DFT results

Crystal & Symmetry & System & Theory & Result \\
\hline
BaPbSn2O6 & P4/mmm & - & MACE-MPA-0 (machine-learned potential) & isotropic shear modulus μ (Hill approximation) 79.00 GPa; Young's modulus (Voigt–Reuss–Hill average) 198.8 GPa; elastic stiffness coefficient c$_{11}$ 241.8 GPa; elastic stiffness coefficient c$_{12}$ 85.86 GPa; elastic stiffness coefficient c$_{13}$ 82.46 GPa; elastic stiffness coefficient c$_{33}$ 248.2 GPa \\
ordered Ge$_{0.4}$Si$_{0.6}$ & C2/m & +2% (001) biaxial strain & r2SCAN & volume 21.7 Å^3/atom \\